DFT results

With r2SCAN, we obtain for the 99Ru Mössbauer effect in K2Ru(NO)(NO2)2Cl3 (space group P21/m) an isomer shift at Ru nuclei with respect to a metallic Ru absorber of -0.24 mm/s, an eQV_zz(Ru) of 0.24 mm/s, an EFG Vzz (Ru) of 3.06 ×10²¹ V/m² and a Ru quadrupolar asymmetry parameter ηQ of 0.17.
Calculations on the 99Ru Mössbauer effect in rhodium ruthenium fluoride RhRuF6 (space group P312) with r2SCAN yield an isomer shift at Ru nuclei with respect to a metallic Ru absorber of -0.73 mm/s, an eQV_zz(Ru) of 1.42 mm/s, an EFG Vzz (Ru) of 18.4 ×10²¹ V/m² and a Ru quadrupolar asymmetry parameter ηQ of 0.01.
Calculations on the 99Ru Mössbauer effect in ruthenium iridium boride RuIrB2 (space group P-6m2) with r2SCAN yield an isomer shift at Ru nuclei with respect to a metallic Ru absorber of -0.28 mm/s, an eQV_zz(Ru) of -0.06 mm/s, an EFG Vzz (Ru) of -0.72 ×10²¹ V/m² and a Ru quadrupolar asymmetry parameter ηQ of 0.00.
With r2SCAN, we obtain for the 99Ru Mössbauer effect in Ni5RuGa6 intermetallic (space group Cmmm) an isomer shift at Ru nuclei with respect to a metallic Ru absorber of -0.51 mm/s, an eQV_zz(Ru) of -0.11 mm/s, an EFG Vzz (Ru) of -1.47 ×10²¹ V/m² and a Ru quadrupolar asymmetry parameter ηQ of 0.72.
Calculations on the 99Ru Mössbauer effect in Ca3Ru intermetallic (space group Pnma) with r2SCAN yield an isomer shift at Ru nuclei with respect to a metallic Ru absorber of -0.02 mm/s, an eQV_zz(Ru) of -0.11 mm/s, an EFG Vzz (Ru) of -1.45 ×10²¹ V/m² and a Ru quadrupolar asymmetry parameter ηQ of 0.49.
Calculations on the 99Ru Mössbauer spectrum of Ru2NbIn (space group P4/mmm) with r2SCAN yield an isomer shift at Ru nuclei with respect to a metallic Ru absorber of -0.33 mm/s, an eQV_zz(Ru) of -0.34 mm/s, an EFG Vzz (Ru) of -4.43 ×10²¹ V/m² and a Ru quadrupolar asymmetry parameter ηQ of 0.00.
With r2SCAN, we obtain for the 99Ru Mössbauer effect in lead ruthenium fluoride PbRuF6 (space group P-1) an isomer shift at Ru nuclei with respect to a metallic Ru absorber of -0.33 mm/s, an eQV_zz(Ru) of 1.73 mm/s, an EFG Vzz (Ru) of 22.3 ×10²¹ V/m² and a Ru quadrupolar asymmetry parameter ηQ of 0.26.
With r2SCAN, we obtain for the 99Ru Mössbauer spectrum of NbMnCoRu (space group F-43m) an isomer shift at Ru nuclei with respect to a metallic Ru absorber of 0.04 mm/s and an eQV_zz(Ru) of 0.00 mm/s.